zinc-blende AlP by HSE06 -> d(Al–P) for the 4 closest P atoms 2.37 angstrom, Al–P bond-stretching stiffness for each of the 4 P atoms closest to Al 6.5 eV/Å²
zinc-blende InP, aluminum dopant on an indium site, neutral charge state by r2SCAN -> d(Al–P) for the 4 closest P atoms 2.40 angstrom, Al–P bond-stretching stiffness for each of the 4 P atoms closest to Al 5.3 eV/Å²
zinc-blende BP [F-43m], Al on B's site, neutral by r2SCAN -> d(Al–P) for the 4 closest P atoms 2.21 angstrom, Al–P bond-stretching stiffness for each of the 4 P atoms closest to Al 14.1 eV/Å²